First-principles data

orthorhombic SmBiW2O9 (space group Pnma); r²SCAN; hole effective mass along [001] 2.8 m_0; mh* (∥ b) 3.6 m_0
trigonal CdScNpO6 (space group P-31c); r²SCAN; effective mass of holes in the a–b plane 1.9 m_0; hole effective mass along [001] 4.0 m_0
orthorhombic Ca11InP9 (space group Iba2); r²SCAN; hole effective mass along a 0.34 m_0; hole effective mass along [001] 0.54 m_0; mh* (∥ b) 1.6 m_0
matlockite-type PbIF; r2SCAN+rVV10; effective mass of holes in the a–b plane 0.94 m_0; hole effective mass along [001] 0.84 m_0
Ag3Br2Cl3 (space group Cm); r2SCAN+rVV10; mh* (∥ b) 0.63 m_0; effective mass of holes at 4° to the c-axis 4.3 m_0; hole effective mass at 4 degrees from the direction perpendicular to the bc plane 27 m_0
triclinic C5H7I3N2 (space group P-1); r2SCAN+rVV10; effective mass of holes at 3° to the c-axis 1.2 m_0; hole effective mass at 11 degrees from the crystallographic a direction 6.1 m_0
Bi2TeO6 (space group Cmce); r²SCAN; mh* (∥ b) 1.5 m_0; hole effective mass along [001] 4.7 m_0; hole effective mass along a 5.5 m_0
rhombohedral Cs4Rb3KBr8 (space group R-3m); r2SCAN+rVV10; effective mass of holes in the a–b plane 3.5 m_0; hole effective mass along [001] 3.7 m_0
monoclinic K2NaYBr6 (space group P21/c); r2SCAN+rVV10; effective mass of holes at 14° to the c-axis 4.8 m_0; mh* (∥ b) 9.9 m_0; hole effective mass at 14 degrees from the direction perpendicular to the bc plane 12 m_0
rhombohedral Tl2InBr3 (space group R-3c); r2SCAN+rVV10; effective mass of holes in the a–b plane 0.51 m_0; hole effective mass along [001] 0.27 m_0
trigonal BiCo(PO4)2 (space group P-3m1); r2SCAN+U; effective mass of holes in the a–b plane 3.4 m_0; hole effective mass along [001] 4.0 m_0
rhombohedral Cd3CoCl8 (space group R-3m); r2SCAN+U+rVV10; effective mass of holes in the a–b plane 3.8 m_0; hole effective mass along [001] 2.4 m_0
triclinic Y(NH3)Br3 (space group P-1); r2SCAN+rVV10; hole effective mass at 5 degrees from the crystallographic a direction 0.75 m_0; hole effective mass along a direction 6° from [01−1] 4.1 m_0; hole effective mass along a direction 14° from [1−1−1] 26 m_0
KNiAl2(PO4)3·2H2O (space group C2/c); r2SCAN+U; hole effective mass at 16 degrees from the crystallographic a direction 5.1 m_0; mh* (∥ b) 12 m_0; hole mass 16° off the ab-plane normal 41 m_0
monoclinic MnSbTe2I (space group C2/m); r2SCAN+rVV10; mh* (∥ b) 0.69 m_0; hole effective mass along a direction 8° from [101] 1.3 m_0; hole effective mass along a direction 23° from [10−1] 2.9 m_0
monoclinic B2S3 (space group Cc); r²SCAN; hole mass 12° off the ab-plane normal 0.53 m_0; hole effective mass at 12 degrees from the crystallographic a direction 1.6 m_0; mh* (∥ b) 3.2 m_0
orthorhombic BaY2S4 (space group Cmcm); r2SCAN+rVV10; hole effective mass along [001] 1.1 m_0; hole effective mass along a 1.6 m_0; mh* (∥ b) 1.9 m_0
monoclinic CH4N5Cl (space group Cc); r2SCAN+rVV10; mh* (⊥ bc plane) 9.8 m_0; mh* (∥ b) 12 m_0; hole effective mass along [001] 16 m_0
monoclinic K2LaAcTe4 (space group P2/m); r2SCAN+rVV10; hole effective mass along a 0.69 m_0; mh* (∥ b) 0.69 m_0; hole effective mass mh* normal to the (001) plane 2.2 m_0
triclinic C11H24N2O4 (space group P1); r2SCAN+rVV10; effective hole mass along a direction 3 degrees from the crystallographic b axis 1.9 m_0; hole effective mass at 11 degrees from the direction perpendicular to the bc plane 13 m_0
Tl2NiPu3O12 (space group C2/m); r²SCAN; hole mass 25° off the ab-plane normal 2.1 m_0; mh* (∥ b) 5.0 m_0; hole effective mass along a direction 4° from [10−1] 8.4 m_0
monoclinic DyPaS4 (space group P2/m); r2SCAN+rVV10; hole effective mass along a direction 8° from [10−1] 0.58 m_0; mh* (∥ b) 1.3 m_0; hole effective mass along a direction 15° from [101] 2.6 m_0
K3AmSi2O7 (space group Cmcm); r²SCAN; hole effective mass along a 16 m_0; mh* (∥ b) 25 m_0; hole effective mass along [001] 28 m_0
triclinic K2CaCr2O8·2H2O (space group P-1); r²SCAN; hole effective mass at 7 degrees from the direction perpendicular to the bc plane 5.9 m_0; hole effective mass along a direction 14° from [011] 11 m_0; hole effective mass along a direction 8° from [01−1] 22 m_0
monoclinic BaRhNbO6 (space group C2); r²SCAN; effective mass of holes at 7° to the c-axis 11 m_0; hole effective mass at 7 degrees from the direction perpendicular to the bc plane 20 m_0; mh* (∥ b) 28 m_0
rhombohedral SnTa3(PO4)6 (space group R3); r²SCAN; effective mass of holes in the a–b plane 12 m_0; hole effective mass along [001] 6.2 m_0
monoclinic Na2Er2HfS6 (space group C2/m); r²SCAN; mh* (∥ b) 0.51 m_0; hole effective mass along a 0.61 m_0; hole effective mass mh* normal to the (001) plane 8.3 m_0
tetragonal SrGeO4H2 (space group I-42d); r²SCAN; effective mass of holes in the a–b plane 4.5 m_0; hole effective mass along [001] 22 m_0
rhombohedral LiSr3NbO6 (space group R-3c); r²SCAN; effective mass of holes in the a–b plane 4.5 m_0; hole effective mass along [001] 2.2 m_0
trigonal TlCaIO6 (space group P-31c); r²SCAN; effective mass of holes in the a–b plane 11 m_0; hole effective mass along [001] 7.1 m_0
monoclinic K2YPuO4 (space group P2/m); r²SCAN; mh* (∥ b) 47 m_0; hole effective mass along a direction 15° from [10−1] 48 m_0
monoclinic C14H12N4PbS2 (space group Pc); r2SCAN+rVV10; mh* (∥ b) 2.2 m_0; hole mass 12° off the ab-plane normal 15 m_0; hole effective mass at 12 degrees from the crystallographic a direction 23 m_0